Computed values

crystal, space group, case, theory, result, lab value
Au1 Sb5 Sr8, #82, -, r2SCAN+rVV10 shifted to the HSE06 gap, long-wavelength index of refraction 3.18; high-frequency relative permittivity 10.1; optical constant n at 589 nm 3.66; zero-frequency electronic birefringence Δn(0) 0.124; birefringence value (Δn) at λ = 589 nm 0.071; absorption threshold for vertical transitions at α = 1 μm⁻¹ 1.40 eV, -
Cr1 I6 Li1 Rb2, #12, -, r2SCAN+U+rVV10, spacing between the uppermost valence band and the next one of like spin 0.05 eV, -
In1 Sc1 Se3 Zn1, #11, -, r2SCAN+rVV10 shifted to the HSE06 gap, calculated absorption onset relative to the band gap 0.89 eV; absorption threshold for vertical transitions at α = 10 μm⁻¹ 2.71 eV; absorption coefficient at 589 nm from direct transitions 0.63 per μm; limiting efficiency of a 0.5-micrometre-thick solar cell based on the direct absorption spectrum 11.2 %, -
Al1 Na2 O4 Tl1, #82, -, r2SCAN meta-GGA, calculated energy gap 2.01 eV, -
B2 Ca1 Co1 Ru1, #119, -, r2SCAN meta-GGA, 3d-projected local density of states at the Fermi level per eV per calcium atom 0.36; 3d-projected local density of states at the Fermi level per eV per cobalt atom 0.92; 4d-projected local density of states at the Fermi level per eV per ruthenium atom 0.64; 2p-projected local density of states at the Fermi level per eV per boron atom 0.26, -
Al2 Ca1 O4, #173, -, r2SCAN meta-GGA, effective mass of conduction electrons within the a–b plane 0.45 mₑ; conduction-band effective mass along c 0.46 mₑ, -
Bi1 P2 S3 Y6, #12, -, r2SCAN meta-GGA, position of the reflectivity dip 690 nm; reflectance at the local minimum of the reflection spectrum 15 %, -
Tl2MgSnS4, I-42m, 119Sn Mössbauer spectrum, r2SCAN+rVV10, Sn isomer shift relative to CaSnO3 or SnO2 1.31 mm/s; Sn quadrupole splitting 0.41 mm/s; V_zz at the Sn nucleus -4.92 ×10²¹ V/m²; electric field gradient asymmetry η at the tin nucleus 0.00, -
KIn2TiBr6, P-1, -, r2SCAN+U+rVV10, opposite-spin valence band edge below the VBM 0.57 eV; spin splitting between the conduction band edges 0.64 eV, -
Cr2 O5 Ti1, #15, -, r2SCAN+U, K/μ 1.82; longitudinal wave velocity 8.65 km/s; transverse speed of sound 4.87 km/s; mean sound speed 5.42 km/s; Debye characteristic temperature 744 K; minimal lattice thermal conductivity (k_min) 2.2 W m-1 K-1, -
S8 Ta5, #12, -, r2SCAN+rVV10, number of electrons in occupied 5d states per Ta atom 4.0; number of electrons in occupied 3p states per S atom 4.4; band center ε_3p − E_F of occupied S states -4.32 eV, -
La1 O4 P1, #63, -, r2SCAN meta-GGA, heat of formation -3.27 eV atom⁻¹, "La1 O4 P1 (monoclinic, P21/c): formation enthalpy -1912.5 kJ/mol (298 K)"